Calculations on a neutral vacancy on the Ge sublattice (V_Ge) in Pt2Ge (I4/mmm) (Ge-rich case, periodic cell with 24 atoms) with r2SCAN yield an E_f of 2.55 eV.
Calculations on the (11-20) surface plane of NbAu2Ag (R3m) (thickness t = 4.4 Å) with HSE06 yield a calculated E_gap of 0.00 eV.
Calculations on copper zinc silicon selenide (P1) with PET-OMAD-S (machine-learned potential) yield a cell volume per atom of 20.7 A^3/atom.
With PBEsol, we obtain for the (100) surface plane of Au9Sn (C2/m) (thickness t = 18.6 Å) a density of states within about 0.2 eV of the Fermi energy of 0.302 states/eV per atom.